First-principles data

* V on Si's site with added H near the interface of nitrided SiO2 on the polar faces of 4H-SiC, 3.1 Å inside 4H-SiC at interface 1 with nitrided SiO2 (Si face, (0001)): TASK (remark: one site in one model; shallow levels aren't counted) equilibrium charge state for E_F = E_VBM of 4H-SiC 2 e, q at E_F = E_CBM (4H-SiC) -2 e